First-principles data

At the DFT (r2SCAN) level, Fe8Co (I4/mmm, No. 139) shows a field gradient Vzz (Co) of 1.00 ×10²¹ V/m², a field gradient's asymmetry (Co) of 0.00, a quadrupole coupling size (Co) of 10.2 MHz and a highest NQR line (Co) of 2.19 MHz.

According to DFT (r2SCAN), YSc2AuO (P4/mmm, No. 123) has a field gradient Vzz (O) of -0.80 ×10²¹ V/m², a field gradient's asymmetry (O) of 0.00, a quadrupole coupling size (O) of 0.492 MHz and a highest NQR line (O) of 0.148 MHz.

At the r²SCAN+rVV10 level, CsNbCl6 (C2/c) shows a field gradient Vzz (Cs) of -0.61 ×10²¹ V/m², a field gradient's asymmetry (Cs) of 0.78, a quadrupole coupling size (Cs) of 0.051 MHz, a highest NQR line (Cs) of 0.010 MHz, a field gradient Vzz (Nb) of -0.40 ×10²¹ V/m² and a field gradient's asymmetry (Nb) of 0.34.

According to DFT (r2SCAN), La12Co5Ge (Immm, No. 71) has a field gradient Vzz (Ge) of 3.82 ×10²¹ V/m², a field gradient's asymmetry (Ge) of 0.23, a quadrupole coupling size (Ge) of 18.1 MHz and a highest NQR line (Ge) of 3.00 MHz.

According to DFT (r2SCAN), ZrCrCo4 (F-43m, No. 216) has a field gradient Vzz (Zr) of 0.00 ×10²¹ V/m², a field gradient Vzz (Cr) of 0.00 ×10²¹ V/m², a field gradient Vzz (Co) of -1.64 ×10²¹ V/m², a field gradient's asymmetry (Co) of 0.00, a quadrupole coupling size (Co) of 16.7 MHz and a highest NQR line (Co) of 3.57 MHz.

According to r²SCAN+rVV10, Fr2Na3I5 (C2/m, No. 12) has a field gradient Vzz (Fr) of -5.00 ×10²¹ V/m² and a field gradient's asymmetry (Fr) of 0.15.

According to DFT (r2SCAN), Pd7Sn (Fm-3m, No. 225) has a field gradient Vzz (Sn) of 0.00 ×10²¹ V/m².

At the DFT (r2SCAN) level, ScCu5Sn2 (P4/mmm, No. 123) shows a field gradient Vzz (Sc) of 0.30 ×10²¹ V/m², a field gradient's asymmetry (Sc) of 0.00, a quadrupole coupling size (Sc) of 1.61 MHz and a highest NQR line (Sc) of 0.345 MHz.

At the r²SCAN+rVV10 level, Fr4FeGa3S8 (P1) shows a field gradient Vzz (Fe) of -1.23 ×10²¹ V/m² and a field gradient's asymmetry (Fe) of 0.20.

According to DFT (r2SCAN), Cs3NaZn2F8 (P-3m1, No. 164) has a field gradient Vzz (Na) of -0.46 ×10²¹ V/m², a field gradient's asymmetry (Na) of 0.00, a quadrupole coupling size (Na) of 1.16 MHz, a highest NQR line (Na) of 0.580 MHz, a field gradient Vzz (Zn) of -3.54 ×10²¹ V/m² and a field gradient's asymmetry (Zn) of 0.00.

According to DFT (r2SCAN), Sc2GaSn3 (I4_1/amd, No. 141) has a field gradient Vzz (Sc) of 0.22 ×10²¹ V/m², a field gradient's asymmetry (Sc) of 0.18, a quadrupole coupling size (Sc) of 1.17 MHz, a highest NQR line (Sc) of 0.251 MHz, a field gradient Vzz (Ga) of 0.28 ×10²¹ V/m² and a field gradient's asymmetry (Ga) of 0.00.

According to r²SCAN+rVV10, C8H7CoN3O2S2 (P-1) has a field gradient Vzz (Co) of 10.8 ×10²¹ V/m², a field gradient's asymmetry (Co) of 0.67, a quadrupole coupling size (Co) of 110 MHz and a highest NQR line (Co) of 22.5 MHz.

According to DFT (r2SCAN), WNi2Pt (Pnma, No. 62) has a field gradient Vzz (W) of 7.71 ×10²¹ V/m² and a field gradient's asymmetry (W) of 0.23.

According to r²SCAN+rVV10, Cs2CeI4Cl2 (C2/m) has a field gradient Vzz (I) of 13.1 ×10²¹ V/m², a field gradient's asymmetry (I) of 0.51, a quadrupole coupling size (I) of 217 MHz, a highest NQR line (I) of 62.3 MHz, a field gradient Vzz (Cl) of 3.01 ×10²¹ V/m² and a field gradient's asymmetry (Cl) of 0.72.

At the DFT (r2SCAN) level, Sr11(CN2)2N6 (P4_2/mnm, No. 136) shows a field gradient Vzz (C) of -3.94 ×10²¹ V/m² and a field gradient's asymmetry (C) of 0.02.

At the DFT (r2SCAN) level, Tl2Ni3S4 (Fmmm) shows a field gradient Vzz (Tl) of 1.87 ×10²¹ V/m², a field gradient's asymmetry (Tl) of 0.35, a field gradient Vzz (S) of -2.55 ×10²¹ V/m², a field gradient's asymmetry (S) of 0.04, a quadrupole coupling size (S) of 4.28 MHz and a highest NQR line (S) of 2.14 MHz.

At the DFT (r2SCAN) level, ScCo5P2 (Immm, No. 71) shows a field gradient Vzz (Sc) of 1.95 ×10²¹ V/m², a field gradient's asymmetry (Sc) of 0.11, a quadrupole coupling size (Sc) of 10.4 MHz, a highest NQR line (Sc) of 2.22 MHz, a field gradient Vzz (P) of 2.63 ×10²¹ V/m² and a field gradient's asymmetry (P) of 0.76.

At the DFT (r2SCAN) level, SrCa3Pb2 (Pmc2_1, No. 26) shows a field gradient Vzz (Sr) of 2.69 ×10²¹ V/m², a field gradient's asymmetry (Sr) of 0.42, a quadrupole coupling size (Sr) of 19.8 MHz and a highest NQR line (Sr) of 3.26 MHz.

At the DFT (r2SCAN) level, Sr2ZnGa3 (Fmmm, No. 69) shows a field gradient Vzz (Zn) of 7.20 ×10²¹ V/m², a field gradient's asymmetry (Zn) of 0.04, a quadrupole coupling size (Zn) of 21.2 MHz and a highest NQR line (Zn) of 6.37 MHz.

According to r²SCAN+U+rVV10, TlMoHCl6 (P1, No. 1) has a field gradient Vzz (Tl) of 9.38 ×10²¹ V/m², a field gradient's asymmetry (Tl) of 0.48, a field gradient Vzz (Mo) of -5.11 ×10²¹ V/m², a field gradient's asymmetry (Mo) of 0.36, a quadrupole coupling size (Mo) of 2.72 MHz and a highest NQR line (Mo) of 0.796 MHz.

At the DFT (r2SCAN) level, Ca2PdGe (P2_1/m, No. 11) shows a field gradient Vzz (Pd) of -19.4 ×10²¹ V/m², a field gradient's asymmetry (Pd) of 0.14, a quadrupole coupling size (Pd) of 310 MHz, a highest NQR line (Pd) of 92.5 MHz, a field gradient Vzz (Ge) of 3.68 ×10²¹ V/m² and a field gradient's asymmetry (Ge) of 0.39.

At the DFT (r2SCAN) level, RhGaGe (Ima2, No. 46) shows a field gradient Vzz (Ge) of -5.30 ×10²¹ V/m², a field gradient's asymmetry (Ge) of 0.87, a quadrupole coupling size (Ge) of 25.1 MHz and a highest NQR line (Ge) of 3.92 MHz.

At the DFT (r2SCAN) level, NbV4Mn5 (P4/mmm, No. 123) shows a field gradient Vzz (Nb) of -3.81 ×10²¹ V/m², a field gradient's asymmetry (Nb) of 0.00, a quadrupole coupling size (Nb) of 29.5 MHz and a highest NQR line (Nb) of 4.91 MHz.

According to DFT (r2SCAN), Cu2AgZn (Cmcm, No. 63) has a field gradient Vzz (Cu) of 0.91 ×10²¹ V/m², a field gradient's asymmetry (Cu) of 0.60, a quadrupole coupling size (Cu) of 4.84 MHz, a highest NQR line (Cu) of 2.56 MHz, a field gradient Vzz (Ag) of -1.87 ×10²¹ V/m² and a field gradient's asymmetry (Ag) of 0.21.

At the DFT (r2SCAN) level, KMg(NH)(NH2) (Pnma, No. 62) shows a field gradient Vzz (K) of -2.06 ×10²¹ V/m², a field gradient's asymmetry (K) of 0.84, a quadrupole coupling size (K) of 3.01 MHz, a highest NQR line (K) of 1.67 MHz, a field gradient Vzz (Mg) of 1.27 ×10²¹ V/m² and a field gradient's asymmetry (Mg) of 0.46.

According to r²SCAN+rVV10, RbTlHfS3 (P2_1/m, No. 11) has a field gradient Vzz (Hf) of 5.23 ×10²¹ V/m², a field gradient's asymmetry (Hf) of 0.85, a quadrupole coupling size (Hf) of 426 MHz and a highest NQR line (Hf) of 84.2 MHz.

At the DFT (r2SCAN) level, Sc2RhGa2 (P4/mbm, No. 127) shows a field gradient Vzz (Sc) of -2.03 ×10²¹ V/m², a field gradient's asymmetry (Sc) of 0.42, a quadrupole coupling size (Sc) of 10.8 MHz, a highest NQR line (Sc) of 2.27 MHz, a field gradient Vzz (Rh) of 12.6 ×10²¹ V/m² and a field gradient's asymmetry (Rh) of 0.00.

At the r²SCAN+U level, KCe2NbO6 (C2/m, No. 12) shows a field gradient Vzz (K) of 2.14 ×10²¹ V/m², a field gradient's asymmetry (K) of 0.57, a quadrupole coupling size (K) of 3.12 MHz, a highest NQR line (K) of 1.64 MHz, a field gradient Vzz (Nb) of 8.76 ×10²¹ V/m² and a field gradient's asymmetry (Nb) of 0.04.

According to DFT (r2SCAN), BaAu2Si2 (I4/mmm, No. 139) has a field gradient Vzz (Si) of 0.95 ×10²¹ V/m² and a field gradient's asymmetry (Si) of 0.00.

At the DFT (r2SCAN) level, BaNd2Ti3O10 (Cmcm, No. 63) shows a field gradient Vzz (Ba) of -17.7 ×10²¹ V/m², a field gradient's asymmetry (Ba) of 0.32, a quadrupole coupling size (Ba) of 101 MHz and a highest NQR line (Ba) of 51.4 MHz.

At the DFT (r2SCAN) level, ZrCd (P4/nmm, No. 129) shows a field gradient Vzz (Zr) of 0.58 ×10²¹ V/m², a field gradient's asymmetry (Zr) of 0.00, a quadrupole coupling size (Zr) of 2.47 MHz, a highest NQR line (Zr) of 0.742 MHz, a field gradient Vzz (Cd) of -2.80 ×10²¹ V/m² and a field gradient's asymmetry (Cd) of 0.00.

According to r²SCAN+U, Ni3OF5 (Pmn2_1, No. 31) has a field gradient Vzz (O) of 16.5 ×10²¹ V/m², a field gradient's asymmetry (O) of 0.14, a quadrupole coupling size (O) of 10.2 MHz and a highest NQR line (O) of 3.05 MHz.